DFT results

formula  space group  case  method  remark  result
Mg2GeO4 (magnesium orthogermanate)  No. 227  Pt_Ge, 1 out of 8  r2SCAN  -  lattice constant a 8.292 Å; mean distance from the doped site to its 4 nearest neighbours 1.981 Å; change in volume per atom 1.593 %
CdZn3S2Se2  Cm  (010) surface, 7.9 Å film  PBEsol  -  electron affinity 3.92 eV
LaAgCu  C2/m  -  PBEsol  -  elastic Debye temperature 175.5 K
Ir5Rh4Co  P4/mmm  Ag substituting for Ir (site 2 of 3), 20% Ag  PBEsol+DMFT  -  largest lasting moment of a d shell in the paramagnet 0.930 μB; largest instantaneous moment of a d shell 1.711 μB
IrVNbTi (110) surface  No. 216  8.7 Å thick film  r2SCAN  -  surface energy 2.56 J/m²
Rh3Sr2Sb4  No. 69  -  PBEsol  -  bulk modulus 60 GPa
rhombohedral LAO  -  Ni_Al, Ni doping level: 12.5%  r2SCAN  -  lattice constant a 5.382 Å; lattice constant c 13.12 Å; mean distance from the doped site to its 6 nearest neighbours 1.942 Å; change in volume per atom 0.602 %
AlInO3 (11-20) surface  No. 161  7.7 Å thick film  r2SCAN  -  surface energy 1.50 J/m²
Sr8N4O (001) surface  No. 216  16.2 Å thick film  r2SCAN  -  mean distance to the nearest neighbour 2.524 Å; distance between the film's outermost nuclei 13.67 Å; shortest distance between two atoms 2.424 Å
Sn6Co4Ca  -  thin (001)-oriented layer, roughly 9 angstroms thick, using the ordered phase's crystallographic axes, outermost tin atoms replaced by lead  HSE06  doubtful: this k-mesh is coarse for a metal  work function 4.22 eV
Sc4RhPd2Au  R-3m  neutral Pd-on-Au antisite, 32-atom cell  SG4  -  density of states within about 0.4 eV of the Fermi level 0.665 states/eV per atom
Ag5Sn  C2/m  -  PET-OMAD-S (machine-learned potential)  -  energy of formation -0.02 eV per atom
Al8CuPtRh2  No. 21  Cu_Pt⁰, supercell of 48 atoms  r2SCAN  -  density of states within about 0.4 eV of the Fermi level 0.378 states/eV per atom
PtMgAs  No. 216  -  HSE06  doubtful: it includes the strain energy of another functional's geometry  energy of formation -0.71 eV per atom
Pt2Si3  No. 194  Au_Pt, 1 out of 16  PBEsol  -  substitution energy 1.71 eV
Ba3In4Ge2  C2/m  (010) surface, 4.8 Å film  HSE06  -  density of states within about 0.2 eV of the Fermi level 0.693 states/eV per atom